DFT results

Crystal; Space group; Case; Method; Remark; Result
clean (110) surface of molybdenum; -; "band of the C-C stretch of CH bonded to two C and Co (mixed with the bend of CH bonded to two C and Co; the higher in wavenumber of 2 such; 2 modes per cell) at the reacting site after the step CoCp(CO)2 → Co(C5H5)(CO)* + CO*, A_cell = 1.1 nm²"; r²SCAN+rVV10; "such values missed their lab check in r2SCAN+rVV10; the product may have lower forms"; "intensity-weighted centroid of the harmonic frequencies 1360 cm⁻¹; harmonic frequency of the deuterated isotopologue (D replacing H) 1336 cm⁻¹"
low-cristobalite SiO2(101) (single-silanol coverage: 4.9 nm⁻²); -; band of the Si-O stretch of OH bonded to Al and Si (one mode per cell) at the reacting site after the step O-SiMe3* + AlMe3 → O-AlMe2* + SiMe4 (earlier: SiMe3(NMe2) binds at O-H and loses NMe2 as HNMe2), A_cell = 1.6 nm²; rev-vdW-DF2; "such values missed their lab check in r2SCAN+rVV10; the product may have lower forms; less sure, as it couples to atoms that were held"; ω_harm 799 cm⁻¹
wurtzite ZnO; P63mc; Ag on Zn's site next to N on O's site, charge -1, C3v symmetry, local vibrational mode: the only one, 2-fold degenerate; PBEsol at r²SCAN's lattice; its lab check passed, but had no case like this; harmonic vibrational wavenumber 613 cm⁻¹
clean 2×1-reconstructed Ge(001) surface; -; band of the umbrella of CH3 bonded to Si (one mode per cell) at the reacting site after the step SiH3CH3(g) → SiH2CH3* + H* (at the two atoms of one dimer (bare Ge and bare Ge)), A_cell = 2.6 nm²; rev-vdW-DF2; the product may have lower forms; ω_harm 1229 cm⁻¹
hydroxylated monoclinic HfO2(-111) with terminal and bridging OH densities of 2.3 and 2.3 nm⁻² respectively; -; loss peak (mostly the O-H stretch of OH bonded to Hf) in the infrared difference spectrum (after less before, reacting groups only, field normal to the surface, 20 cm-1 line width) of the step OH* + MeSO3H → O3SMe* + H2O, A_cell = 1.3 nm²; r²SCAN+rVV10; "such values missed their lab check in r2SCAN+rVV10; the product may have lower forms"; ω_harm 3809 cm⁻¹
hydroxylated α-Al2O3(0001) surface with 15.3 bridging OH groups per nm²; -; "band of the O-H stretch of hydrogen-bonded OH bonded to two Al (mixed with the O-H stretch of weakly hydrogen-bonded OH bonded to two Al; one mode per cell) at the reacting site after the step O-H* + SiH2Cl2 → O-SiH2Cl* + HCl, A_cell = 1.4 nm²"; r²SCAN+rVV10; "such values missed their lab check in r2SCAN+rVV10; the product may have lower forms"; "ω_harm 3791 cm⁻¹; harmonic frequency of the deuterated isotopologue (D replacing H) 2760 cm⁻¹"
Si(100)-(2×1), with one H on each dimer atom; -; "band of the symmetric B-Cl stretch of Cl bonded to B (mixed with the Si-B stretch of B bonded to two Cl and Si; the higher in wavenumber of 2 such; one mode per cell) at the reacting site after the step Si-H* + BCl3 → Si-BCl2* + HCl, 1.2 nm² cell"; rev-vdW-DF2; the product may have lower forms; ω_harm 840 cm⁻¹
wurtzite GaN; P63mc; B on Ga's site next to Cd on Ga's site, charge -1, C1 symmetry, local vibrational mode: the 3rd highest of 7; HSE06 at r²SCAN's lattice; may lie within the host's longitudinal optical band; harmonic vibrational wavenumber 769 cm⁻¹
clean (111) surface of iridium; -; band of the Ir-H stretch of IrH bonded to 9 Ir (one mode per cell) at the reacting site after the step H2O → OH* + H* (H2O dissociates at a bond to H), A_cell = 1.0 nm²; rev-vdW-DF2; "such values missed their lab check in r2SCAN+rVV10; the product may have lower forms"; ω_harm 2067 cm⁻¹
β-Si3N4(0001) with 6.0 NH2 and 6.0 NH per nm²; -; "band of the wag of NH2 bonded to Hf and Si (the 3rd highest in wavenumber of 3 such; one mode per cell) at the reacting site before the step N-H* + N-HfCl3* → (N)2HfCl2* + HCl (earlier: HfCl4 binds at N-H and loses Cl as HCl), 1.5 nm² cell"; r²SCAN+rVV10; "such values missed their lab check in r2SCAN+rVV10; less sure, as it couples to atoms that were held"; "ω_harm 741 cm⁻¹; harmonic frequency of the deuterated isotopologue (D replacing H) 565 cm⁻¹"
4H-SiC(0001) passivated with one OH group per surface silicon; -; "band of the bend of OH bonded to Si (the higher in wavenumber of 2 such; one mode per cell) at the reacting site after the step O-H* + SiMe3(NMe2) → O-SiMe3* + HNMe2, A_cell = 1.0 nm²"; rev-vdW-DF2; "an idealized termination; the product may have lower forms"; ω_harm 958 cm⁻¹
hexagonal La2O3; P-3m1; interstitial H next to interstitial O, charge +1, at a 6-fold site of O, C1 symmetry, local vibrational mode: the 2nd highest of 4, a bend or wag of H across its bond to O; r²SCAN; -; "harmonic vibrational wavenumber 1131 cm⁻¹; wavenumber ν̃ in the harmonic approximation for ²H on the defect's H site 804 cm⁻¹"
amorphous InGaZnO4 slab bearing 6.9 OH per square nanometer of surface; -; band of the umbrella of CH3 bonded to Sn (3 modes per cell) at the reacting site before the step O-SnMe3* + H2O → O-SnMe2(OH)* + CH4 (earlier: SnMe4 binds at O-H and loses Me as CH4), A_cell = 1.2 nm²; PBEsol; "such values missed their lab check in r2SCAN+rVV10; one small patch, and a learned potential made the glass"; intensity-weighted centroid of the harmonic frequencies 1145 cm⁻¹
cubic Y2O3; Ia-3; N on O's site next to a vacancy of Y, charge +1, C1 symmetry, local vibrational mode: the 3rd highest of 3 found about its light atoms; r²SCAN; "its lab check passed, but had no case like this; the defect has a further local mode, which wasn't calculated; may lie within the host's longitudinal optical band"; "harmonic vibrational wavenumber 638 cm⁻¹; localised-mode wavenumber in the harmonic approximation for ¹⁵N rather than ¹⁴N on the defect's N site 635 cm⁻¹"